Formula  Case  Functional  Remark  Ionization potential (IP) [eV]
B2NSb  sheet, +2.25% biaxial strain in its plane  r2SCAN meta-GGA  -  4.76
WMo2S6  sheet, +4.5% biaxial strain in its plane  DFT (PBEsol)  -  5.68
ordered Sb2S0.5Se0.5Te2  two-dimensional structure, uniaxial ε = +1% along the shortest lattice translation  HSE06@PBE  doubtful  5.14
ordered GeSe0.5Te0.5  two-dimensional structure, +0.75% in-plane biaxial strain  DFT (PBEsol)  doubtful  4.29
titanium trichloride  two-dimensional structure, uniaxial ε = +2% along the shortest lattice translation  DFT (PBEsol)  doubtful  5.12
WS2  sheet, +0.5% biaxial strain in its plane  HSE06 hybrid DFT  -  6.26
USbAsO6  two-dimensional structure, +1% in-plane biaxial strain  DFT (PBEsol)  doubtful  6.33
ordered GaTe0.25Se0.25S0.5  two-dimensional structure, uniaxial ε = +0.75% along the shortest lattice translation  DFT-LDA  doubtful  5.82
SnInBiTe4  two-dimensional structure  vdW-DF-cx  doubtful  5.24
indium monotelluride  two-dimensional structure, cell parameters taken from InSe  HSE06@PBE  -  5.24
InGa2TeSe2  two-dimensional structure, +3% in-plane uniaxial strain perpendicular to the shortest lattice vector  SCAN  doubtful  5.43
ScSb3Se4Te2  sheet, +2% uniaxial strain in its plane, at right angles to a shortest lattice vector  r2SCAN meta-GGA  doubtful  5.87
W2MoS6  two-dimensional structure  r2SCAN meta-GGA  -  5.96
HfSn2S6  sheet  DFT-LDA  -  6.80
SnMoS4  two-dimensional structure, +0.8% in-plane biaxial strain  DFT (PBEsol)  -  5.87
As5P  sheet  r2SCAN meta-GGA  doubtful: it relaxed to a cell whose proportions differ from the given one's by over 8%  4.84